DFT results

[WC] CuAlNF in P3m1 (remark: doubtful): m_h* (harmonic average over directions) = 3.866 mₑ
[r²SCAN] Ag2CO3 in P63/mmc (remark: doubtful): m_h* (harmonic average over directions) = 1.481 mₑ